PBEsol gives GaAlSb2 [P3m1] an isotropic shear modulus μ (Hill approximation) of 29.47 GPa, a VRH Young's modulus of 74.58 GPa, a C11 of 96.83 GPa, a C12 of 35.24 GPa and a C13 of 24.97 GPa. r2SCAN gives WZ GaAs (+1.5% strain along the [0001] axis, no transverse cell relaxation) a lowest zone-center optical phonon frequency (negative if imaginary) of 62.31 cm^-1.